First-principles data

## amorphous InGaZnO4 with a low mass density of 5.24 g cm⁻³, In atom (bonded to 6 O; 3.08 Å from the defect) at interstitial H (charge -1; as a hydroxyl; nearest metals Ga at 2.4 Å, Zn at 2.5 Å, Zn at 2.5 Å, In at 2.6 Å and In at 3.1 Å)
HSE06 on r2SCAN geometries results
remark: such values missed their lab check, which had only other elements; a learned potential made the glass; metals trap two of the electrons, and in HSE06 such forms are almost never as stable as charge +1; includes a lasting rearrangement of the glass
quadrupole coupling constant C_Q of ¹¹⁵In: -194 MHz